crystal & case & functional & remark & result \\
\hline
added Ta atom in a-In$_2$O$_3$ & E$_F$ − E$_{VBM}$ = E$_g$/2 & DD-PBE0 on r2SCAN geometries & not checked against measurements; a learned potential made the glass; the cell was lower at charge +3 and +4, which isn't counted & energetically favored charge state 5 e \\
amorphous oxide of In and Ga in the atomic ratio 1:2 & Ga atom (bonded to 5 O at 1.86 to 2.34 Å), pristine, quenched model 6 & LAK on r2SCAN geometries & such values missed their lab check; a learned potential made the glass & ⁷¹Ga quadrupole coupling C_Q (eQV_zz/h) -11.7 MHz \\